Crystal; Space group; Method; ε∞
ScO(OH); Cmc2_1; r2SCAN; 3.48